DD-PBE0 on HSE06 geometries run on gallium nitride, B_Ga–Fe_Ga, charge -1, spin 2, about C1 symmetry, nucleus: Ga with 4 N at 1.91 to 1.97 Å, 3.19 Å from the atom with the most spin (remark: the isotropic part lacks core polarization) finished: ⁶⁹Ga isotropic hyperfine coupling = 9.25 MHz, Ga-69 dipolar hyperfine constant A_dip (A∥ = A_iso + 2A_dip) = 0.60 MHz
DFT-HSE06 run on beta-Ga2O3 [C2/m], Ge on Ga's site next to Zn on Ga's site, charge +1, spin 1/2, on the Ga site with 4 O at a mean 1.84 Å and the Ga site with 4 O at a mean 1.84 Å, about C1 symmetry, nucleus: Ga with 4 O at 1.83 to 1.87 Å, 3.27 Å from the atom with the most spin (remark: the isotropic part lacks core polarization) finished: ⁶⁹Ga isotropic hyperfine coupling = -27.7 MHz, Ga-69 dipolar hyperfine constant A_dip (A∥ = A_iso + 2A_dip) = 0.49 MHz